Calculated properties

Q: What does ωB97X-D3(BJ) give for the transition state of the gas-phase protolysis MnCp2 + HI → MnCpI + CpH (sextet path)?
A: The Mn-C distance (breaking bond) is 2.33 Å, the Mn-C Mayer bond order (breaking bond) is 1.16, the H-I distance (breaking bond) is 1.65 Å, the H-I Mayer bond order (breaking bond) is 0.83, the Mn-I distance (forming bond) is 3.04 Å and the Mn-I Mayer bond order (forming bond) is 0.30.